Computed values

At the r2SCAN level, a (100)-oriented slab of NbSiAs (thickness: approx. 10 Å) shows an E_vac − EF of 4.4 eV.
According to MS2, the fcc Al (001) surface (film thickness 4.0 Å) has an E_vac − EF of 4.5 eV. As measured, it has a work function of 4.41 eV (fcc, (001) face).
At the optB88-vdW level, the SrPd2Ge2 (100) surface [#139] (film thickness 6.5 Å) shows an E_vac − EF of 3.8 eV.
According to PBE, the AlCu (110) surface [#123] (film thickness 18.0 Å) has an E_vac − EF of 4.5 eV.
According to PBEsol, the YAl2N3 (10-10) surface [#164] (film thickness 10.8 Å) has an E_vac − EF of 3.9 eV.
At the PBEsol level, a (100)-oriented slab of IrPtSi2 (thickness: approx. 7 Å, indexing: ordered cell) shows an E_vac − EF of 5.0 eV.
At the vdW-DF-cx level, the (110) surface of B2 HfRu [Pm-3m] (13.6 Å film) shows an E_vac − EF of 4.0 eV.
At the LDA level, the AuSn2 (001) surface [#139] (film thickness 12.9 Å) shows an E_vac − EF of 4.6 eV.
According to PBE, the WC-type NbN (11-20) surface [#187] (film thickness 11.8 Å) has an E_vac − EF of 4.1 eV. Experiment gives NbN (phase not stated) a work function of 3.92 eV.
According to BLYP, the FeCoNi (100) surface [#107] (film thickness 4.9 Å) has an E_vac − EF of 3.8 eV.
According to PBE, the ZrGe (001) surface [#225] (film thickness 5.4 Å) has an E_vac − EF of 4.3 eV.
At the LDA level, a (10-11)-oriented slab of TiO (approx. thickness 7 Å, S instead of the outermost O) shows an E_vac − EF of 4.5 eV.
According to LDA, the (100) surface of LaNi2P2 [I4/mmm] (4.0 Å film) has an E_vac − EF of 3.8 eV.
At the PBEsol level, the BaMgGe (100) surface [#129] (film thickness 9.3 Å) shows an E_vac − EF of 2.6 eV.
According to PBE+D3(BJ), a two-dimensional crystal of HfTaS2Te2 [#10] (2-layer) has an E_vac − EF of 4.6 eV.
At the PBEsol level, the (010) surface of NbMo2 [Fmmm] (6.8 Å film) shows an E_vac − EF of 4.7 eV.
At the PBEsol level, the L11 CoPt (11-20) surface [#166] (film thickness 6.7 Å) shows an E_vac − EF of 4.9 eV.
According to PBEsol, the (010) surface of C54 TiGe2 [Fddd] (10.7 Å film) has an E_vac − EF of 4.6 eV.
At the PBEsol level, the MoP (11-20) surface [#187] (film thickness 9.6 Å) shows an E_vac − EF of 4.6 eV.
At the PBEsol level, the (111) surface of Co [Fm-3m] (22.1 Å film) shows an E_vac − EF of 5.2 eV. Experimentally, Co (fcc, Fm-3m) has a work function of 5 eV.
At the LDA level, the ordered In0.5Ga0.5As0.5Sb0.5 (11-20) surface [#160] (film thickness 6.4 Å) shows an E_vac − EF of 5.0 eV.
According to PBE, the Ti2MoSi6 (001) surface [#21] (film thickness 19.6 Å) has an E_vac − EF of 3.7 eV.
At the PBEsol level, the Mo3CP2 (10-10) surface [#155] (film thickness 7.8 Å) shows an E_vac − EF of 4.4 eV.
According to r2SCAN, the HfWO4 (100) surface [#31] (film thickness 7.6 Å) has an E_vac − EF of 2.8 eV.
According to PBEsol, the (110) surface of OsRhAl2 [Fm-3m] (16.9 Å film) has an E_vac − EF of 5.0 eV.
At the r2SCAN level, a (110)-oriented slab of Ta (approx. thickness 14 Å, Mo instead of the outermost Ta) shows an E_vac − EF of 4.4 eV.
According to LDA, the Ga-I (010) surface (film thickness 19.1 Å) has an E_vac − EF of 4.7 eV. In experiments on Ga (orthorhombic, Cmce), the work function is 4.2 eV.
At the optB88-vdW level, a neutral Se monovacancy (next to 3 W) in a sheet of NbW2S3Se3 (27-atom supercell) shows an E_vac − EF of 5.8 eV.
At the PBE+rVV10L level, the Ti3MoCN (010) surface [#44] (film thickness 8.4 Å) shows an E_vac − EF of 3.7 eV.
At the PBEsol level, the LiAg (10-10) surface [#166] (film thickness 4.2 Å) shows an E_vac − EF of 3.7 eV.
At the PBEsol level, the CrB-type CaSi (001) surface (film thickness 3.9 Å) shows an E_vac − EF of 2.8 eV.
At the optB88-vdW level, the Nb2SiC (110) surface [#123] (film thickness 4.8 Å) shows an E_vac − EF of 4.7 eV.